DFT results

When Ta_Hf–N_i in monoclinic hafnium oxide (P2_1/c) (charge +1, spin 1/2, about C1 symmetry, nucleus: O with 2 Hf at 2.07 Å and 1 Ta at 2.09 Å, 2.61 Å from the atom with the most spin) is calculated with PBEsol on HSE06 geometries (remark: this charge is never the stable one; the sign means little, as η is near 1), the nuclear quadrupole coupling constant of ¹⁷O is -1.25 MHz.